Simulation summary

| Formula | Space group | System | Method | Remark | Result |
|---|---|---|---|---|---|
| WMoSe4 | C2/m | sheet, 2 layers | r2SCAN | - | valence band maximum below the vacuum level 5.20 eV |
| Ru2RhCoAl4 | P4/mmm | - | PBE | - | elastic tensor component C33 332.5 GPa; elastic tensor component C44 121.9 GPa |
| KAlF4 | P4/mbm | neutral F interstitial, 24-atom cell, from the pure elements | PBE+D3 | doubtful: it includes the strain energy of another functional's geometry | ΔEf 1.30 eV |
| CoAgCu2 | P-6m2, hexagonal | - | PBEsol | - | min. optical phonon freq. at Γ (imag. as negative) 58.94 cm^-1 |